Computed values

With r²SCAN+rVV10//rev-vdW-DF2, we obtain for the reaction SiH2I2* → SiH2I* + I* on Ni-terminated δ-Ni2Si(100) (axes b < a < c) precovered with 5.7 Cl per nm² (1.05 nm² cell) (remark: the same calculation in rev-vdW-DF2 missed its lab check on clean surfaces' barriers; an adsorbed state may be short-lived; it may split as it lands) a transition-state energy relative to the adsorbed reactant of 0.22 eV.

With r²SCAN with HSE06 band edges, we obtain for iron at the aluminum position ($\mathrm{Fe_{Al}}$) in YAG (yttrium aluminum garnet) (24d site, 4-fold O coordination, mean distance 1.77 Å) (remark: less sure for a partly filled d or f shell; a charge may not be stable; the carriers may be the host's own; the host's gap may be too narrow; this method missed its lab check) an E(−1/−2) - E$_{VBM}$ of 5.97 eV and an E$_{CBM}$ - E(−1/−2) of 0.28 eV.

Calculations on iridium at the zinc position ($\mathrm{Ir_{Zn}}$) in zincite (zinc(II) oxide) (N↑ − N↓ equivalent to 2 μB at q = +1 and 3 μB at q = 0) with DFT-r2SCAN (remark: one charge would lose its carrier to a band) yield a ΔQ (+1/0) of 11.11 amu^½ Å and a largest shift in atomic position between the relaxed +1 and 0 charge states of 0.86 Å.

With DFT-r2SCAN, we obtain for an O atom (bonded to 2 In and 1 Zn; 3.44 Å from the defect) at an O vacancy (charge 0; the missing O was bonded to 2 In and 1 Zn; nearest metals Zn at 1.2 Å, In at 1.9 Å, In at 2.1 Å, Zn at 3.2 Å and Zn at 3.4 Å) in non-crystalline In-Zn oxide of metal composition In:Zn = 1:3 (remark: not checked against measurements; a learned potential made the glass; with the core hole its sign may differ) an O 1s binding energy shift in the initial-state approximation, relative to the O mean in the pristine film of -0.20 eV and an initial-state O 1s core-level shift (CLS) from the same atom's binding energy in the pristine structure of 0.08 eV.